Compound; System; Method; Remark; Lattice thermal conductivity at 300 K with defect scattering from force-constant changes only (defect mass neglected) [W m⁻¹ K⁻¹]
c-BN; Cu_i, q = +1, defect density 1×10²⁰ cm⁻³, without phonon-carrier scattering; HSE06 (partly with r2SCAN force constants) + T-matrix and Boltzmann transport; "the same calculation in r2SCAN missed its lab check on dopants that give free carriers; the defect's scattering is probably a little low; may not be converged in the phonon mesh; from a small supercell, whose images affect the defect strongly"; 256
monoclinic O2Zr; H_i, charge state +1, free-carrier scattering neglected, defect concentration 1 × 10²⁰ cm⁻³, directionally averaged; PBEsol (partly with r2SCAN force constants) + T-matrix and Boltzmann transport; "the same calculation in r2SCAN missed its lab check on dopants that give free carriers; the defect's scattering is probably a little low; the host's anharmonic force constants fit less well than usual"; 10.3